{"compound": "NiRuS4", "space_group": "P21/c, no. 14", "method": "DFT (r2SCAN)", "electron effective mass [m0]": 1.90}
{"compound": "KAg3Cl4", "space_group": "I-42m", "method": "r2SCAN+rVV10", "electron effective mass [m0]": 0.33}
{"compound": "Rb2USb2Se6", "space_group": "C2/m", "method": "r2SCAN+rVV10", "electron effective mass [m0]": 30.00}
{"compound": "CdGaSbS", "space_group": "R3m, no. 160", "method": "r2SCAN+rVV10", "electron effective mass [m0]": 0.13}
{"compound": "RbKCuAs", "space_group": "P21/m, no. 11", "method": "r2SCAN+rVV10", "electron effective mass [m0]": 0.42}
{"compound": "CuSnSbSe3", "space_group": "P21/m", "method": "r2SCAN+rVV10", "electron effective mass [m0]": 0.26}
{"compound": "MgMnVO4", "space_group": "C2221, no. 20", "method": "r2SCAN+U", "electron effective mass [m0]": 11.00}
{"compound": "KAgHoCl5", "space_group": "C2/c", "method": "r2SCAN+rVV10", "electron effective mass [m0]": 0.58}
{"compound": "Mg2CoCl6", "space_group": "P-31m", "method": "r2SCAN+U+rVV10", "electron effective mass [m0]": 27.00}
{"compound": "Cs2AgP", "space_group": "Cmcm, no. 63", "method": "r2SCAN+rVV10", "electron effective mass [m0]": 0.41}
{"compound": "Sr3Mo2N6", "space_group": "Imm2, no. 44", "method": "DFT (r2SCAN)", "electron effective mass [m0]": 0.65}
{"compound": "CsLaSnSe3", "space_group": "P21/m", "method": "r2SCAN+rVV10", "electron effective mass [m0]": 0.45}
{"compound": "CuGaSnS4", "space_group": "I-4", "method": "DFT (r2SCAN)", "electron effective mass [m0]": 0.26}
{"compound": "NiAl2S4", "space_group": "R-3m, no. 166", "method": "r2SCAN+rVV10", "electron effective mass [m0]": 2.40}
{"compound": "LiTlHgS2", "space_group": "C2/m, no. 12", "method": "r2SCAN+rVV10", "electron effective mass [m0]": 0.39}
{"compound": "Rb4Ag2BiAs", "space_group": "Amm2, no. 38", "method": "r2SCAN+rVV10", "electron effective mass [m0]": 0.27}